We ran HSE06 on a 2D sheet of dibismuth tritelluride (two stacked monolayers, same orientation, tellurium above deeper-lying tellurium) and found that its ionization potential is 5.2 eV. We ran r2SCAN on HfZrTi$_2$Si$_2$Ge$_2$ (Pm) (periodic 2/2 multilayer) and found that its heat of formation is -0.8 eV atom⁻¹. When SnPbGe2P2As2 (Cm) (1 + 1 superlattice) is calculated with revPBE+D3(BJ), the average DOS within approximately ±0.4 eV of the Fermi level is 0.309 states/eV per atom. When a 2D sheet of PtSSe (parallel-stacked bilayer, Se on top of Pt) is calculated with PBE+D3(BJ) (remark: doubtful), the electron affinity (EA) is 5.3 eV.